We ran r2SCAN on Ca2PdGa3Al4 (P-4m2) (remark: metallic, and in good metals electrons carry most of the heat) and found that its K/G is 1.99, its v<sub>l</sub> is 5.29 km s⁻¹, its sound velocity v<sub>T</sub> (shear mode) is 2.90 km s⁻¹, its mean sound speed is 3.24 km s⁻¹, its θ<sub>D</sub> is 358 K and its κ<sub>min</sub> is 0.85 W/(m·K).
We ran r2SCAN on YCuIn4 (Cmcm) and found that its hyperbolic bandwidth is 0.00 eV and its average imaginary part of the interband relative permittivity (800–2500 nm) is 58.
When PbMgHgF<sub>6</sub> (P-31c) is calculated with r2SCAN, the electron effective mass is 0.91 m0.
We ran r2SCAN+rVV10 on In<sub>2</sub>SnSb<sub>3</sub> (Cc) and found that its D(E<sub>F</sub>) is 0.33 per eV per atom.
When Zr<sub>2</sub>NbGe (P4/mmm) is calculated with r2SCAN, the Fermi-level DOS projected onto Zr 4d orbitals (per eV per Zr atom) is 0.84, the Fermi-level DOS projected onto Nb 4d orbitals (per eV per Nb atom) is 1.07, the Fermi-level DOS projected onto Ge 4s orbitals (per eV per Ge atom) is 0.017 and the Fermi-level DOS projected onto Ge 4p orbitals (per eV per Ge atom) is 0.31.
We ran r2SCAN+rVV10 on Pd<sub>3</sub>IrSe<sub>8</sub> (R-3m) and found that its D(E<sub>F</sub>) is 0.35 per eV per atom.
When Ti<sub>8</sub>ON<sub>4</sub> (P-4m2) is calculated with r2SCAN, the mean Bader effective charge Q<sub>B</sub> of Ti is 1.17 e, the mean Bader effective charge Q<sub>B</sub> of O is -1.54 e and the mean Bader effective charge Q<sub>B</sub> of N is -1.95 e.
When RbPtUSe<sub>3</sub> (Cmcm) is calculated with r2SCAN+rVV10, the Pt–Se nearest-neighbor distance is 2.50 Å, the U–Se nearest-neighbor distance is 2.82 Å and the Rb–Se nearest-neighbor distance is 3.42 Å.
When Y<sub>2</sub>RuRhGe<sub>2</sub> (Pmc2<sub>1</sub>) is calculated with r2SCAN, the Ru-site V<sub>zz</sub> is 6.17 ×10²¹ V/m², the η<sub>Q</sub>(Ru) is 0.35, the modulus of the ruthenium nuclear quadrupole coupling e²Qq/h is 68.6 MHz, the frequency of the uppermost Ru NQR line is 20.1 MHz, the Rh-site V<sub>zz</sub> is 3.90 ×10²¹ V/m² and the η<sub>Q</sub>(Rh) is 0.47.
We ran HSE06 on Li<sub>2</sub>SrSbH (Cmcm) and found that its computed band gap E<sub>g</sub> is 1.60 eV.
We ran r2SCAN+rVV10 on Gd3Au3Bi4 (I-43d) and found that its Gd-site V<sub>zz</sub> is 4.62 ×10²¹ V/m², its η<sub>Q</sub>(Gd) is 0.01, its modulus of the gadolinium nuclear quadrupole coupling e²Qq/h is 142 MHz, its frequency of the uppermost Gd NQR line is 70.9 MHz, its Bi-site V<sub>zz</sub> is -43.2 ×10²¹ V/m² and its η<sub>Q</sub>(Bi) is 0.01.
We ran r2SCAN on Na<sub>3</sub>Ca<sub>2</sub>TeO<sub>6</sub> (C2/m) and found that its heat of formation is -2.10 eV per atom.
When GdFeB4 (Pbam) is calculated with r2SCAN, the plasma frequency is 2.03 eV, the root-mean-square Fermi velocity is 2.81 ×10⁵ m/s, the ρ<sub>0</sub> × λ is 35.4 ×10⁻¹⁶ Ω m², the smallest principal plasma frequency is 1.56 eV, the largest principal value of ω<sub>p</sub> is 2.67 eV and the best-axis ρλ is 20.1 ×10⁻¹⁶ Ω m².
We ran HSE06 on Cs<sub>2</sub>RbUSe<sub>4</sub> (P2/m) and found that its computed band gap E<sub>g</sub> is 1.64 eV.
We ran r2SCAN on CoNi3Si8 (Pm-3m) and found that its mean Bader effective charge Q<sub>B</sub> of Co is -1.06 e, its mean Bader effective charge Q<sub>B</sub> of Ni is -1.08 e and its mean Bader effective charge Q<sub>B</sub> of Si is 0.54 e.
When Ba<sub>3</sub>Pt<sub>8</sub>In (R3m) is calculated with r2SCAN, the number of electrons in occupied 5p states per Ba atom is 5.9, the occupied Ba 5p band centre relative to E<sub>F</sub> is -13.27 eV, the number of electrons in occupied 5d states per Pt atom is 9.1, the occupied Pt 5d band centre relative to E<sub>F</sub> is -2.98 eV, the number of electrons in occupied 5s states per In atom is 1.6 and the occupied In 5s band centre relative to E<sub>F</sub> is -4.78 eV.